At the ωB97M-V//r²SCAN+rVV10 level, the reaction Si-H* + SiMe3(OEt) → Si-SiMe3* + EtOH (ligand exchange on a hydrogen-ended surface) on Si(100)-(2×1), with one H on each dimer atom (1.18 nm² cell) (remark: not checked against measurements) shows an activation barrier (from the adsorbed state) of 2.07 eV, a transition-state energy (relative to the separated reactants) of 1.59 eV, a reverse barrier (from the adsorbed products) of 1.31 eV and an overall barrier (largest rise from any state to a later one, desorption included) of 2.07 eV.
At the rev-vdW-DF2//r²SCAN+rVV10 level, the reaction BH3(g) → BH2* + H* (dissociative adsorption) at the two atoms of one dimer (bare Si and bare Si) on clean Si(001)-2×1, with one Ge atom in the nearest like top site that isn't bonded to the site (2.36 nm² cell) (remark: r2SCAN+rVV10 missed its lab check on barriers) shows an activation barrier (from the adsorbed state) of 0.08 eV, a transition-state energy (relative to the separated reactants) of -1.87 eV and a reverse barrier of 0.03 eV.
At the HSE06-D3(BJ)//r²SCAN+rVV10 level, the reaction Mg(C5H5)2(g) → MgC5H5* + C5H5* (dissociative adsorption; MgC5H5 goes to the P atom and C5H5 to the Ga atom) at two bonded surface atoms (bare Ga and bare P) on unpassivated clean GaP(110) surface (surface cell area 1.25 nm²) (remark: r2SCAN+rVV10 missed its lab check on barriers; the saddle covers only part of the step) shows an activation barrier (from the adsorbed state) of 1.30 eV, a transition-state energy (relative to the separated reactants) of -0.21 eV, a reverse barrier of 0.82 eV and an overall barrier (largest rise from any state to a later one) of 1.30 eV.
At the ωB97M-V//r²SCAN+rVV10 with a CCSD(T) cluster correction level, the etch step (*O)3SiCl + H2O(g) → (*O)3Si(OH) + HCl(g) (H2O replacing Cl) on α-cristobalite SiO₂(101) with 4.9 × 10¹⁴ Cl atoms per cm² (surface unit cell of 1.63 nm²) (remark: r2SCAN+rVV10 missed its lab check on barriers; a higher saddle may lie on the way) shows an activation barrier (from the adsorbed state) of 1.05 eV, a transition-state energy (relative to the separated reactants) of 0.78 eV, a reverse barrier (from the adsorbed products) of 1.23 eV and an overall barrier (largest rise from any state to a later one, desorption included) of 1.05 eV.